- 4H-silicon carbide (space group P63mc), pair made of a Ge substitutional on Si and a C vacancy (GeSi–VC), 4H polytype, charge -1, spin 1/2, on the hexagonal site of C and the hexagonal site of Si, about C1 symmetry, nucleus: C with 4 Si at 1.87 to 1.91 Å, 4.74 Å from the atom with the most spin: HSE06 A(¹³C) principal value (smallest in magnitude) 19.3 MHz, intermediate-magnitude principal value of the ¹³C hyperfine tensor 19.4 MHz, largest-magnitude principal component of the carbon-13 HFC tensor 31.2 MHz, core-polarization correction to the ¹³C Fermi-contact hyperfine coupling -3.97 MHz